| compound | symmetry | case | functional | remark | result |
|---|---|---|---|---|---|
| alpha-quartz SiO2 | P3221 | S on O's site next to Zr on Si's site, charge 0 | r2SCAN meta-GGA | - | Bader charge of O (one atom 3.6 Å from the defect's centre) -1.61 e; Bader charge of O (mean over 2 atoms 3.8 Å from the defect's centre) -1.62 e; Bader charge of Si (one atom 3.8 Å from the defect's centre) 3.23 e; Bader charge of Si (one atom 3.9 Å from the defect's centre) 3.22 e; Bader charge of O (one atom 3.9 Å from the defect's centre) -1.62 e; Bader charge of O (one atom 4.0 Å from the defect's centre) -1.62 e |
| polar o-HfO₂ co-doped on the cation sublattice with La (12.5%) and Ta (12.5%) | - | zero external stress, random alloy modelled by one Hf₂₄La₄Ta₄O₆₄ SQS | r2SCAN+rVV10 | the polar phase is strongly distorted | mean Bader charge of La 2.15 e; mean Bader charge of Hf 2.73 e; mean Bader charge of Ta 3.01 e; mean Bader charge of O -1.35 e |
| the reaction BF* + H* → HF* + B* on Ir(111) | - | - | harmonic transition-state theory on RPBE//rev-vdW-DF2 | the saddle is only one stage's, and another may be higher; DFT didn't follow the whole path | log10 of the forward rate constant in s⁻¹ (200 °C, per site at unit coverages) -11.2; log10 of the forward rate constant in s⁻¹ (300 °C, per site at unit coverages) -7.0; log10 of the forward rate constant in s⁻¹ (400 °C, per site at unit coverages) -4.0; log10 of the backward rate constant in s⁻¹ (300 °C, per site at unit coverages) 10.0 |
| Cu₂O(100) representing native copper oxide (bridging OH density 5.6 nm⁻²) versus a-SiO₂ (OH density 4.1 nm⁻²) | - | initial uptake of bis(cyclopentadienyl)ruthenium with no inhibitor, precursor pressure of 10 Pa | transition-state theory on HSE06-D3(BJ)//r2SCAN+rVV10 (no better than guessing on published processes) | r2SCAN+rVV10 missed its lab check on sticking probabilities; first steps on ideal surfaces, not a film's selectivity; one patch of a glass that a learned potential made; the slab has a lower form; this approach missed its lab check on selectivity; uptake on oxidised Cu is rough | log10 of the uptake rate on oxidised Cu over that on SiO2 (150 °C) 6.6; log10 of the uptake rate on oxidised Cu over that on SiO2 (250 °C) 4.5; log10 of the uptake rate on oxidised Cu over that on SiO2 (350 °C) 3.2 |
| a shorted capacitor of polar (Pca21) ZrO2 (001) between Zr(0001) electrodes | - | 8 cation planes thick, hcp Zr strained to fit the film, abrupt single-domain model, polarization counted from cubic fluorite, planes counted from the interface that the polarization points away from | r2SCAN+rVV10 | not checked against measurements; the electrode is strained by up to 6.2%; an electrode reconstructed | mean cation Bader charge in cation plane 1 2.24 e; mean cation Bader charge in cation plane 2 2.67 e; mean cation Bader charge in cation plane 3 2.68 e; mean cation Bader charge in cation plane 4 2.68 e; mean cation Bader charge in cation plane 5 2.68 e; mean cation Bader charge in cation plane 6 2.64 e |
| [GaF(H₂O)₅]2+ (solvent: water) | - | octahedral, S = 0 | ωB97M-V/SMD//B3LYP-D4 with 12 explicit outer waters | - | total intrinsic atomic orbital charge on the outer waters 0.77 e |
| hcp Zn | P6₃/mmc, hexagonal | - | r2SCAN + Boltzmann transport with electron-phonon scattering | - | phonon-limited resistivity at 295 K (along a) 6.59 μΩ cm; phonon-limited resistivity at 295 K (along c) 8.41 μΩ cm; phonon-limited resistivity at 295 K (from the conductivity's mean over directions) 7.10 μΩ cm; electron mean free path at 295 K, as ρλ over the phonon-limited resistivity 13.7 nm |
| GaN(101̄0) with NH₂ on every surface Ga and H on every surface N, one per atom | - | reaction N-H* + N-GaMe2* → (N)2GaMe* + CH4 (later ligand exchange; following N-H* + GaMe3 → N-GaMe2* + CH4; the grafted Ga is bonded to one N and one NH2 of the surface), 0.99 nm² slab cell | RPBE//r2SCAN+rVV10 | r2SCAN+rVV10 missed its lab check on barriers; a lower path may exist; other bonds change too | reverse barrier (from the adsorbed products) 1.63 eV |
| reaction C₂HF₅(g) + e⁻ → CF₃CHF⁺(g) + F(g) + 2e⁻ | - | parent molecule: pentafluoroethane | B2GP-PLYP-D3(BJ)//ωB97X-D3(BJ) | this method's mean absolute error is over its lab check's limit | thermochemical threshold energy at 0 K 14.58 eV |
| gas-phase reaction MoO2Cl2(thf) → MoO2Cl2 + THF | - | thf: tetrahydrofuran | a collision-limit estimate on ωB97M(2)//PBE0-D3(BJ) | not checked against measurements; at the collision or kT/h limit | log10 of an upper bound on the high-pressure rate constant in s⁻¹ (300 °C) 13.1 |
| Al₃Lu | Pm3̄m, cubic | substitutional Lu on the Al sublattice paired with a single Al vacancy | r2SCAN meta-GGA | this method missed its lab check on diffusion in compounds | migration barrier 1.21 eV; activation energy of diffusion, formation plus migration (stoichiometric crystal at 300 °C) 4.51 eV |
| formation of [SnCl₂(H₂O)₄]²⁺ from [SnCl(H₂O)₅]³⁺ and Cl⁻ in aqueous solution with release of H₂O | - | - | PBE0-D3(BJ)/SMD//B3LYP-D4 with no outer waters | the same calculation in ωB97M-V/SMD missed its lab check; the method's mean absolute error on like measurements is 8.8 log units | log10 of the binding constant at 25 °C 19.6 |
| sinoite (Si₂ON₂) | - | S incorporated on the N sublattice (S_N) | r2SCAN with HSE06 band edges | such peaks were too low in GaN; this method missed its lab check on levels | emission peak if radiative (hole capture at charge -1) 2.19 eV |
| crystalline Ti(C₅H₅)₂Cl₂ | - | molecular crystal, SG P1̄, 4 f.u./primitive cell, hypothetical packing modeled on the Zr analog | r2SCAN-D4//rev-vdW-DF2 | the same calculation in rev-vdW-DF2 missed its lab check on differences between like compounds; melting and decomposition are ignored; this method overstates metal-organics' vapor pressures, on average over tenfold | log10 of the vapor pressure in Pa (25 °C) -1.9; log10 of the vapor pressure in Pa (125 °C) 2.5; log10 of the vapor pressure in Pa (175 °C) 3.9; log10 of the vapor pressure in Pa (225 °C) 5.0; sublimation temperature at a vapor pressure of 1 Torr 388 K |
| clean GaP(110) surface | - | reaction Si (adatom) + Ga (top layer) → Si (top layer) + Ga (adatom) (an adatom's exchange into the top layer), 1.25 nm² slab cell | HSE06-D3(BJ)//r2SCAN+rVV10 | not checked against measurements | reaction energy -0.99 eV |
| (1̄11) facet of monoclinic HfO₂ hydroxylated to 2.3 terminal and 2.3 bridging OH sites per nm² | - | band of the O-H stretch of OH bonded to Hf (one mode per cell) at the reacting site before the step O-H* + Hf(OMe)4 → O-Hf(OMe)3* + MeOH, lateral cell size 1.3 nm² | r2SCAN+rVV10 | not checked against measurements | infrared intensity (per cell, field normal to the surface) 13 km/mol |
| dissociation of adsorbed Ru(cyclo[CCHCHCHCH]) into Ru* and cyclo[CCHCHCHCH]* on Ru(101̄1) | - | - | optB88-vdW//rev-vdW-DF2 | this method puts whole depositions too far uphill | reaction energy (each species adsorbed separately) 0.01 eV |
| wurtzite AlN | - | Sn incorporated on the Al sublattice (Sn_Al), total magnetization (μB): 0 for q = +1, 1 for q = 0 | r2SCAN meta-GGA | one charge is never the lowest (negative U) | mass-weighted displacement ΔQ between the charge states (+1/0) 2.29 amu^½ Å; largest displacement of an atom between the charge states (+1/0) 0.18 Å |
| LaNiSi₂ | Cmcm, orthorhombic | r2SCAN-relaxed structure, c < a < b | r2SCAN + Boltzmann transport with a constant relaxation time | this method missed its lab check on Hall coefficients for a constant mean free path; so anisotropic that a polycrystal's value can lie far from the mean | ordinary weak-field Hall coefficient at 295 K (negative if electron-like) (field along a) 3.12 ×10⁻¹⁰ m³/C; ordinary weak-field Hall coefficient at 295 K (negative if electron-like) (field along b) 0.371 ×10⁻¹⁰ m³/C; ordinary weak-field Hall coefficient at 295 K (negative if electron-like) (field along c) 3.16 ×10⁻¹⁰ m³/C; ordinary weak-field Hall coefficient at 295 K (negative if electron-like) (averaged over directions) 2.22 ×10⁻¹⁰ m³/C |
| zinc-blende GeSi | - | Zr incorporated on the Si sublattice (Zr_Si), modeled as ordered, uncharged defect, with off-centering of the zirconium atom | HSE06 (partly with r2SCAN force constants) + T-matrix and Boltzmann transport | the same calculation in r2SCAN missed its lab check; from a small supercell, whose images affect the defect strongly; the real, disordered material conducts heat much less well | threshold defect concentration (lowering the lattice thermal conductivity at 300 K by 10%) 1.2e+18 cm⁻³; threshold defect concentration (lowering the lattice thermal conductivity at 300 K by 50%) 2.2e+19 cm⁻³ |
| gaseous ZrI⁺ | - | triplet, cation of: zirconium monoiodide | ωB97X-D3(BJ) | - | Zr-I distance 2.550 Å |
| gaseous Si(CF3)4 | - | name: tetrakis(trifluoromethyl)silane | ωB97M-V//ωB97X-D3(BJ) | not checked against measurements; probably too low, as the hole spreads too widely | vertical ionization energy 12.85 eV |
| gaseous RuCp(CO) | - | name: carbonyl(cyclopentadienyl)ruthenium | binary-encounter-Bethe (BEB) theory on Hartree-Fock orbitals with an ωB97M-V threshold | not checked against measurements; Hartree-Fock's electronic state may differ from DFT's | total electron-impact ionization cross section at 8 eV 0.214 Å²; total electron-impact ionization cross section at 10 eV 0.696 Å²; total electron-impact ionization cross section at 12 eV 1.80 Å²; total electron-impact ionization cross section at 15 eV 3.58 Å²; total electron-impact ionization cross section at 20 eV 7.16 Å²; total electron-impact ionization cross section at 30 eV 12.8 Å² |
| *SiClOCH(CH₃)₂ → *CH₃CH(CH₃)O + *SiCl on the Si-terminated (111) facet of C54-TiSi₂ | - | - | optB88-vdW//rev-vdW-DF2 | not checked against measurements | reaction energy (each species adsorbed separately) 0.33 eV |
| Si-N bond breaking in silicon nitride (modeled by the cluster Si(NH₂)₃-N(SiH₃)₂) by an aqueous etchant of HF plus H₃PO₄ | - | 3 additional explicit water molecules, 1 M preassociated etchant, associative pathway | r2SCAN-D4/SMD//B3LYP-D4 | this method missed its lab check | Gibbs energy of the reactant complex relative to the separated reactants (25 °C) -11.9 kJ/mol; Gibbs energy of the first transition state relative to the separated reactants (Si-F forms, 25 °C) -1.9 kJ/mol; Gibbs energy of the first intermediate relative to the separated reactants (adduct, 25 °C) -63.4 kJ/mol; Gibbs energy of the second intermediate relative to the separated reactants (adduct, 25 °C) -79.2 kJ/mol; Gibbs energy of the third transition state relative to the separated reactants (Si-O forms and 2 H transfers, 25 °C) -37.8 kJ/mol; Gibbs energy of the third intermediate relative to the separated reactants (adduct, 25 °C) -139.0 kJ/mol |
| isolated titanium adatom on an unsupported 2H-WSe₂ monolayer | - | - | rev-vdW-DF2 | the same atoms are lower as another defect; not checked against measurements | binding energy of the free neutral atom to the sheet (positive if bound) 1.82 eV |
| Be + Fe system (two neutral atoms in free space) | - | head-on impact, CM-frame energies, lowest electronic state obtained | scalar-relativistic r2SCAN | not checked against measurements | distance of closest approach (at 1 eV) 1.481 Å; distance of closest approach (at 3 eV) 1.332 Å; distance of closest approach (at 10 eV) 1.096 Å; distance of closest approach (at 30 eV) 0.872 Å; distance of closest approach (at 100 eV) 0.655 Å; distance of closest approach (at 300 eV) 0.4612 Å |
| Ge + Mo system (two neutral atoms in free space) | - | head-on impact, CM-frame energies, lowest electronic state obtained | scalar-relativistic LDA | not checked against measurements | distance of closest approach (at 1000 eV) 0.615 Å; distance of closest approach (at 3000 eV) 0.4411 Å |
| single Sb adatom on freestanding single-layer h-BN with an N-centred tetravacancy (central N and its three neighbours removed) | - | - | RPBE on r2SCAN+rVV10 geometries | the same calculation in r2SCAN+rVV10 missed its lab check; the top is a crossing of two electronic states | energy relative to the free atom (at the transition state for passing through) -4.46 eV; energy relative to an adatom on the pristine sheet (at the transition state for passing through) -4.58 eV |
| polar orthorhombic (Pca21) ZrO2 with Y on 3.12% of the cation sites and Ta on 3.12% of the cation sites | - | stress-free, one quasi-random Zr30YTaO64 cell | r2SCAN+rVV10 | - | volume per cation site 33.96 Å³; mean polar displacement of the anions from their fluorite sites 0.287 Å |
| amorphous HfO2 on amorphous Al2O3 | - | O atom (bonded to 1 Al at 1.80 Å and 2 Hf at 2.00 to 2.28 Å; 4.4 Å from the defect's centre; 1.4 Å into the amorphous HfO2 from the interface) at an O vacancy (charge +2; 1.0 Å into the amorphous Al2O3 from the interface) in a stack | r2SCAN ΔSCF on HSE06 geometries | atoms' shifts narrowly missed their lab check; one small model of the interface; includes a wider rearrangement of the stack | core-level O 1s binding-energy shift (relative to the mean line inside the amorphous HfO2 without the defect) 0.49 eV |
| Ti(HN(CH3)2)Cp(NH) adsorbed on N/Ti-terminated TiN(100) | - | - | r2SCAN+rVV10//rev-vdW-DF2 | the same calculation in rev-vdW-DF2 missed its lab check | formation energy (against Ti(s), CH4(g), NH3(g) and H2(g)) 5.19 eV |